Calculated properties

With DFT-PBEsol, we obtain for the step edge parallel to [1-10] between (110) terraces of ruthenium aluminide (RuAl) [Pm-3m] ((5 5 -1) vicinal, 14.9 Å terraces, step height 1 layer, no reconstruction, 2nd-lowest-energy edge termination (PBEsol, midpoint μ), min. CN = 7 at Ru, Al deficit 0.5 atoms/period vs bulk + terraces, reported site: Ru with CN = 13 (r_cut = 3.09 Å)) an outward relaxation perpendicular to the vicinal surface relative to the bulk-terminated position of 0.27 Å, an average bond length change relative to bulk of 1.4 % and an ε_d − E_F (occupied states only) of -2.40 eV.

With HSE06 (partly with r2SCAN force constants) + T-matrix and Boltzmann transport, we obtain for interstitial Si in C [Fd-3m] (charge -1, 1 unpaired electron, no free-carrier scattering, 1e20 defects/cm³) (remark: the same calculation in r2SCAN missed its lab check on dopants that give free carriers; leaves out scattering by the defect's spin or reorientation; from a small supercell, whose images affect the defect strongly) a κ_L (300 K, boundary MFP 20 nm) of 58.7 W/m-K, a κ_L (300 K, boundary MFP 100 nm) of 146 W/m-K and a κ_L (300 K, boundary MFP 1000 nm) of 277 W/m-K.

Calculations on a Zn atom (bonded to 4 O at 1.92 to 2.01 Å) in a-In–Ga–Zn–O with cation ratio In:Ga:Zn = 1:1:2 (undefected host, quenched structure no. 1) with HSE06 on r2SCAN geometries (remark: such values missed their lab check; a learned potential made the glass) yield a C_Q (e²qQ/h) of ⁶⁷Zn of 20.9 MHz.

Calculations on a surface Zr atom (bonded to 6 O; 1.2 Å below the surface's top heavy atom; one of 4 alike) of surface-hydroxylated m-ZrO2(001) (7.5 OH_br/nm²) with r2SCAN ΔSCF on r2SCAN+rVV10 geometries (remark: its lab check passed, but had no case like this; less sure for a transition metal in a compound) yield a ΔE_B(Zr 3d5/2) relative to the substrate line of -0.04 eV, an initial-state contribution to the Zr 3d5/2 core-level shift relative to the substrate peak of -0.30 eV and a Zr 3d5/2 XPS shift due to final-state effects, measured from the substrate's own peak of 0.26 eV.

Calculations on the Mo3Al (210) surface [Pm-3n] (outer planes as cut: Mo/AlMo4/Mo/Al at depths of 0.0/0.6/1.1/1.7 Å) with optB88-vdW//rev-vdW-DF2 (remark: not checked against measurements) yield a workfunction of 4.61 eV.

With ωB97X-D3(BJ), we obtain for the gas-phase addition MoO2(acac)2 + HCl → MoO(acac)2(OH)Cl (acac: acetylacetonate) an entropy change from separated reactants to the transition state on the singlet potential energy surface at 298 K and 1 bar of -165.2 J/(mol K) and a zero-point vibrational energy contribution to the enthalpy of activation from separated reactants along the singlet path of 11.1 kJ/mol.

With B2GP-PLYP-D3(BJ)//ωB97X-D3(BJ), we obtain for the gas-phase dissociative ionization e⁻ + Mo(C4H6)(CO)2 → Mo(CO)2 + 1,3-C4H6⁺ + 2 e⁻ (ligand: butadiene) (remark: not checked against measurements; a ground state's spin is unsure) a thermochemical threshold at 0 K of 12.06 eV.

Calculations on the reactant complex (RC) of the oxidative addition MoCl4(g) + SiH4(g) → MoH(SiH3)Cl4(g) (on the triplet surface) with PW6B95-D3(BJ)//ωB97X-D3(BJ) (remark: not checked against measurements) yield a H(298 K) − ΣH(free reactants, 298 K) of -9.5 kJ/mol.